HSE06 gives a Mg atom occupying a Ga lattice site in ordered Ga0.5Al0.5N (Pmc21) (remark: further charges may be stable) a (0/-1) CTL above the VBM of 0.53 eV and a (0/-1) CTL below the CBM of 3.85 eV.